Calculated properties

[r2SCAN+rVV10] Sr6Pd2Cu (space group C2/m): average Bader charge of Sr = 0.98 e, average Bader charge of Pd = -2.04 e, average Bader charge of Cu = -1.81 e
[r2SCAN+rVV10] CPO2NF2 (space group I-4): average Bader charge of C = 2.21 e, average Bader charge of P = 3.87 e, average Bader charge of O = -1.33 e, average Bader charge of N = -1.78 e, average Bader charge of F = -0.82 e
[DFT (r2SCAN)] URhGa (space group P-62m): average Bader charge of U = 1.37 e, average Bader charge of Rh = -1.30 e, average Bader charge of Ga = -0.07 e
[DFT (r2SCAN)] ordered SrPd2As1.5P0.5 (space group P-4m2): average Bader charge of Sr = 1.43 e, average Bader charge of Pd = -0.35 e, average Bader charge of As = -0.35 e, average Bader charge of P = -0.43 e
[DFT (r2SCAN)] La3MgAg2 (space group P4/mmm): average Bader charge of La = 1.10 e, average Bader charge of Mg = -0.51 e, average Bader charge of Ag = -1.39 e
[r2SCAN+rVV10] Rb2CeYSe4 (space group P2/m): average Bader charge of Rb = 0.79 e, average Bader charge of Ce = 1.81 e, average Bader charge of Y = 1.98 e, average Bader charge of Se = -1.34 e
[DFT (r2SCAN)] Ta3B2As (space group P63/mmc): average Bader charge of Ta = 1.51 e, average Bader charge of B = -1.69 e, average Bader charge of As = -1.16 e
[DFT (r2SCAN)] CsSiB3O7 (space group Pna21): average Bader charge of Cs = 0.92 e, average Bader charge of Si = 3.34 e, average Bader charge of B = 2.44 e, average Bader charge of O = -1.65 e
[DFT (r2SCAN)] Y5Pt2Au2 (space group Cmce): average Bader charge of Y = 1.68 e, average Bader charge of Pt = -2.17 e, average Bader charge of Au = -2.04 e
[DFT (r2SCAN)] La2RhAl3 (space group R-3m): average Bader charge of La = 1.14 e, average Bader charge of Rh = -1.84 e, average Bader charge of Al = -0.14 e
[DFT (r2SCAN)] NiNb3S6 (space group P6322): average Bader charge of Ni = 0.81 e, average Bader charge of Nb = 1.60 e, average Bader charge of S = -0.94 e
[DFT (r2SCAN)] Rh4Sb3Te5 (space group R3): average Bader charge of Rh = -0.33 e, average Bader charge of Sb = 0.43 e, average Bader charge of Te = 0.01 e
[DFT (r2SCAN)] Rb2MoO2F4 (space group Ama2): average Bader charge of Rb = 0.92 e, average Bader charge of Mo = 2.95 e, average Bader charge of O = -0.92 e, average Bader charge of F = -0.74 e
[DFT (r2SCAN)] ZrTiMoPd (space group F-43m): average Bader charge of Zr = 1.35 e, average Bader charge of Ti = 1.27 e, average Bader charge of Mo = -1.07 e, average Bader charge of Pd = -1.54 e
[DFT (r2SCAN)] CoGaGe (space group P4/nmm): average Bader charge of Co = -0.24 e, average Bader charge of Ga = 0.40 e, average Bader charge of Ge = -0.15 e
[r2SCAN+rVV10] Sb2XeF12 (space group P21): average Bader charge of Sb = 3.39 e, average Bader charge of Xe = 1.34 e, average Bader charge of F = -0.68 e